Computed values

Q: What does DD-RSH-CAM give for monoclinic Al3PS3 [Pm, monoclinic]?
A: The computed VBM–CBM gap is 3.4 eV.

Q: What does an optimally tuned hybrid with spin-orbit coupling give for monoclinic Sr3W2O9 [C2/c, monoclinic]?
A: The computed VBM–CBM gap is 4.9 eV.

Task: estimate the HSE06 with spin-orbit coupling result for monoclinic HfS3 (hafnium trisulphide) [P2_1/m, monoclinic].
Answer: computed VBM–CBM gap 2.0 eV
Experiment gives it an optical gap of 2.8 eV (ZrSe3 type, optical absorption).

Q: What does G0W0 with spin-orbit coupling give for tetragonal RbCl5 [I4/mmm, tetragonal]?
A: The computed VBM–CBM gap is 4.1 eV.

Q: What does DD-r2SCANH with spin-orbit coupling give for monoclinic Ba(SCN)2 (barium thiocyanate) [C2/m, monoclinic]?
A: The computed VBM–CBM gap is 6.2 eV.

Task: estimate the r2SCAN+rVV10 result for Rb3BP2 [C2/c].
Answer: computed VBM–CBM gap 2.0 eV

Task: estimate the G0W0 with spin-orbit coupling result for rhombohedral Mg2OsH6 [R-3, rhombohedral].
Answer: computed VBM–CBM gap 4.9 eV

Q: What does HSE06 hybrid DFT give for monoclinic BaBiCuS3 [P2_1/m, monoclinic]?
A: The computed VBM–CBM gap is 1.8 eV.